DFT results

formula	space group	case	theory	remark	result	observed
InGaBi2	P-4m2	(001) surface, 19.0 Å film	DFT (LDA)	-	mean distance to the nearest neighbour 2.954 Å; distance between the film's outermost nuclei 18.09 Å; shortest distance between two atoms 2.910 Å	-
3R-NbS₂	-	sheet, 2 layers	PBE+D3(BJ)	-	mean distance to the nearest neighbour 2.467 Å; height between the outermost atoms 9.065 Å; mean spacing of the layers 5.928 Å	-
TiCrC₂(10-10) surface	R-3m	4.3 Å film	DFT-r2SCAN	doubtful	work function 4.25 eV	-
Fe2Ni3	C2/m	(100) surface, 3.6 Å film	DFT-PBE	-	largest spin moment on one atom 2.838 μB	-
In₅PAs₄(11-20) surface	R3m	4.3 Å film	PET-OMat-S (machine-learned potential)	-	surface energy 0.38 J/m²	-
In₂SeS	P6₃mc	substitutional P impurity at the S site, 1 in 8	DFT (LDA)	doubtful: the moment doesn't fit the electron count, so bands are partly filled on this k-mesh	net spin moment of the cell 0.556 μB; largest spin moment on one atom 0.064 μB	-
Ru2Rh3Co3	P3m1	-	DFT (LDA)	doubtful: it includes the strain energy of another functional's geometry	energy of formation 0.11 eV per atom	-
Cd₄P₆ICl	C2	-	r²SCAN+rVV10	doubtful: it includes the strain energy of another functional's geometry	energy of mixing from Cd2P3Cl and Cd2P3I in the C2/c structure 4.726 meV/atom	-
CuGaSe₂	P3m1	substitutional Sn impurity at the Ga site, 1 in 9	DFT-r2SCAN	-	density of states within about 0.4 eV of the Fermi level 0.143 states/eV per atom	-
Pb₂SSe(100) surface	P4/nmm	4.3 Å film	DFT (LDA)	-	electron affinity 3.39 eV	-
Cu₂CdSnO₄	P312	neutral vacant O site (3-fold site), 24-atom cell, from the pure elements	DFT-PBEsol	-	defect formation energy 3.37 eV	-
rock-salt LiBr	Fm-3m	-	GW (G0W0@PBE)	-	calculated band gap 7.32 eV	band gap 7.6 eV (rock salt, mostly low-temperature values)
chalcopyrite CuInTe₂(110) surface	-	4.5 Å film	DFT-PBEsol	doubtful: it includes the strain energy of another functional's geometry	surface energy 0.39 J/m²	-
WMoGeSi₃	P4mm	substitutional Zn impurity at the Si site (next to 4 Ge, 4 Mo, 1 Si and 1 W), under +2% of biaxial strain in the (001) plane, 8.33% Zn	rev-vdW-DF2	-	density of states within about 0.4 eV of the Fermi level 0.270 states/eV per atom	-
TaMoN₂(10-10) surface	P-3m1	7.5 Å film	rev-vdW-DF2	doubtful: it includes the strain energy of another functional's geometry	surface energy 2.49 J/m²	-
antiperovskite Ni3CdC	Pm-3m	Ga substituting for Cd, 1 in 8	PET-OMAD-S (machine-learned potential)	-	substitution energy -0.74 eV	-